DFT results

## Co2 Fe1 Si1 (space group Fm-3m), rhodium-on-silicon substitution (RhSi), site fraction 1/8
r2SCAN meta-GGA results
energy of substitution: 1.98 eV

## In3GaAs4 (space group Amm2), Ge substituting for As (site 4 of 5), 1 in 16
GGA-PBEsol results
energy of substitution: 1.12 eV